Calculated properties

| compound | system | method | remark | result |
|---|---|---|---|---|
| amorphous gallium zinc oxide with an atomic Ga:Zn ratio of 1:1 | Zn atom (bonded to 6 O; 3.73 Å from the defect) at an O vacancy holding one H (charge -1; as H on metal; the missing O was bonded to 2 Ga and 2 Zn; nearest metals Ga at 1.1 Å, Ga at 1.7 Å, Zn at 2.3 Å, Zn at 2.4 Å and Zn at 3.5 Å) | LAK on r²SCAN geometries | such values missed their lab check; a learned potential made the glass; metals trap two of the electrons | electric quadrupole interaction constant C_Q(⁶⁷Zn) 18.9 MHz |
| amorphous indium zinc oxide with an atomic In:Zn ratio of 2:1 | Zn atom (bonded to 4 O; 3.49 Å from the defect) at interstitial H (charge -1; as a hydroxyl; nearest metals Zn at 2.5 Å, Zn at 2.7 Å, In at 2.7 Å, In at 3.0 Å and In at 3.0 Å) | r2SCAN meta-GGA | such values missed their lab check; a learned potential made the glass; the structure isn't a minimum in HSE06; it may ionize in a larger cell; metals trap two of the electrons, and in HSE06 such forms are almost never as stable as charge +1; includes a lasting rearrangement of the glass | electric quadrupole interaction constant C_Q(⁶⁷Zn) -23.1 MHz; EFG asymmetry parameter η 0.79 |
| amorphous InGaZnO_x (In/Ga/Zn molar ratio 1/3/6) | Zn atom (bonded to 4 O; 3.70 Å from the defect) at an O vacancy (charge +2; the missing O was bonded to 4 Zn; nearest metals Zn at 2.4 Å, Zn at 2.8 Å, Zn at 3.0 Å, Zn at 3.1 Å and Ga at 3.6 Å) | HSE06 on r²SCAN geometries | such values missed their lab check; a learned potential made the glass; includes a lasting rearrangement of the glass | electric quadrupole interaction constant C_Q(⁶⁷Zn) 24.9 MHz |
| amorphous indium zinc oxide with an atomic In:Zn ratio of 1:5 | Zn atom (bonded to 3 O; to 4 O without the defect; 2.74 Å from the defect) at an O vacancy with one H 2.7 Å away (charge -1; as H on metal; the missing O was bonded to 4 Zn; the metals nearest to the vacant site are Zn at 1.6 Å, Zn at 1.7 Å, Zn at 1.7 Å, Zn at 2.8 Å and Zn at 3.1 Å) | LAK on r²SCAN geometries | such values missed their lab check; a learned potential made the glass; metals trap two of the electrons, and in HSE06 such forms are almost never as stable as charge +1 | electric quadrupole interaction constant C_Q(⁶⁷Zn) 54.5 MHz |
| amorphous In-Zn oxide (In:Zn = 1:1) | Zn atom (bonded to 4 O at 1.96 to 2.04 Å), defect-free, quenched sample 6 | HSE06 on r²SCAN geometries | such values missed their lab check; a learned potential made the glass | electric quadrupole interaction constant C_Q(⁶⁷Zn) 16.1 MHz |
| amorphous Ga-Zn oxide (Ga:Zn = 1:2) | Zn atom (bonded to 4 O; 3.95 Å from the defect) at an O vacancy holding two H (charge 0; as two H on metals; the missing O was bonded to 1 Ga and 3 Zn; nearest metals Zn at 2.0 Å, Ga at 2.2 Å, Zn at 2.3 Å, Zn at 2.3 Å and Ga at 3.3 Å) | HSE06 on r²SCAN geometries | such values missed their lab check; a learned potential made the glass; the sign means little, as η is near 1 | electric quadrupole interaction constant C_Q(⁶⁷Zn) -20.2 MHz |
| amorphous indium zinc oxide with an atomic In:Zn ratio of 1:3 | Zn atom (bonded to 4 O at 1.95 to 2.01 Å) (the lower in coupling of 2 such), defect-free, melt-quenched sample 5 | r2SCAN meta-GGA | such values missed their lab check; a learned potential made the glass | electric quadrupole interaction constant C_Q(⁶⁷Zn) 12.7 MHz; EFG asymmetry parameter η 0.89 |
| amorphous gallium zinc oxide with an atomic Ga:Zn ratio of 1:5 | Zn atom (bonded to 4 O at 1.95 to 1.98 Å), defect-free, melt-quenched sample 4 | r2SCAN meta-GGA | such values missed their lab check; a learned potential made the glass | electric quadrupole interaction constant C_Q(⁶⁷Zn) 14.4 MHz; EFG asymmetry parameter η 0.64 |
| amorphous InGaZnO_x (In/Ga/Zn molar ratio 2/1/3) | Zn atom (bonded to 4 O; 2.47 Å from the defect) at an O vacancy (charge 0; the missing O was bonded to 2 In and 2 Zn; nearest metals In at 1.6 Å, Zn at 1.8 Å, In at 2.3 Å, Zn at 2.5 Å and Zn at 3.4 Å) | HSE06 on r²SCAN geometries | such values missed their lab check; a learned potential made the glass | electric quadrupole interaction constant C_Q(⁶⁷Zn) 30.2 MHz |
| amorphous InGaZnO_x (In/Ga/Zn molar ratio 1/1/2) | Zn atom (bonded to 4 O; 3.76 Å from the defect) at an O vacancy (charge +2; the missing O was bonded to 1 Ga and 3 Zn; nearest metals Zn at 2.1 Å, Zn at 2.3 Å, Ga at 2.9 Å, Zn at 2.9 Å and Zn at 3.4 Å) | r2SCAN meta-GGA | such values missed their lab check; a learned potential made the glass | electric quadrupole interaction constant C_Q(⁶⁷Zn) -18.8 MHz; EFG asymmetry parameter η 0.64 |
| amorphous indium zinc oxide with an atomic In:Zn ratio of 1:2 | Zn atom (neighbours O at 2.02, 2.06, 2.08 and 2.31 Å; H at 1.65 Å; nearest metal Zn at 3.02 Å; 1.65 Å from the defect) at interstitial H (charge -1; as H on metal; nearest metals Zn at 1.7 Å, Zn at 1.8 Å, In at 2.9 Å, Zn at 3.0 Å and Zn at 3.2 Å) | r2SCAN meta-GGA | such values missed their lab check; a learned potential made the glass; usually not the lowest form at this charge | electric quadrupole interaction constant C_Q(⁶⁷Zn) -10.3 MHz; EFG asymmetry parameter η 0.81 |
| amorphous In-Ga-Zn oxide (In:Ga:Zn = 1:3:2) | Zn atom (bonded to 5 O; 2.43 Å from the defect) at interstitial H (charge -1; as a hydroxyl; nearest metals Ga at 2.4 Å, Zn at 2.4 Å, In at 2.7 Å, Ga at 3.0 Å and Ga at 3.0 Å) | HSE06 on r²SCAN geometries | such values missed their lab check; a learned potential made the glass; metals trap two of the electrons, and in HSE06 such forms are almost never as stable as charge +1 | electric quadrupole interaction constant C_Q(⁶⁷Zn) 15.9 MHz |